1. Ti3Te (No. 1), Se substitutional on Te (Se_Te), 1 in 8: HSE06 substitution energy E_sub -0.98 eV
2. SrZn2Al5 (Immm), Tl substituting for Al (7-fold site), 1 in 20: r2SCAN substitution energy E_sub 0.65 eV
3. AuSb (No. 62), Bi substitutional on Sb (Bi_Sb), 1 in 16: SevenNet-l3i5 (machine-learned potential) substitution energy E_sub -0.02 eV
4. Nb2Zn3Ga (No. 166), Sc substitutional on Nb (Sc_Nb), 1 in 8: MS1 (remark: doubtful: it includes the strain energy of another functional's geometry) substitution energy E_sub -0.12 eV
5. AgGa2AsSe2 (I-4m2), Ge substituting for Ga, 1 in 10: r2SCAN+D3(BJ) substitution energy E_sub 1.71 eV
6. TaCoAl5 (No. 123), Pd substitutional on Co (Pd_Co), 1 in 4: LDA (remark: doubtful: it includes the strain energy of another functional's geometry) substitution energy E_sub 0.06 eV
7. Mg2RhAl4Ge2 (No. 12), In substitutional on Al (In_Al), 1 in 16: PBEsol substitution energy E_sub 0.80 eV
8. CV2 (No. 164), Y substitutional on vanadium (Y_V), 1 in 18: HSE06 substitution energy E_sub 3.54 eV
9. Th2N2Se (P-3m1), Te substituting for Se, 1 in 6: r2SCAN+D4 (remark: doubtful: it includes the strain energy of another functional's geometry) substitution energy E_sub 1.25 eV
10. Cu2HgSnSe2Te2 (No. 5), Br substitutional on Se (Br_Se), 1 in 8: r2SCAN substitution energy E_sub 0.24 eV
11. Nb3Te4 (No. 176), vanadium substitutional on Nb, 1 in 12: BEEF-vdW (remark: doubtful: it includes the strain energy of another functional's geometry) substitution energy E_sub 0.51 eV
12. Mg2SnSiAs4 (No. 82), Ga substitutional on Mg (Ga_Mg) (site 2 of 2), 1 in 10: PET-MAD-S 1.6+D3(BJ) (machine-learned potential) substitution energy E_sub 0.85 eV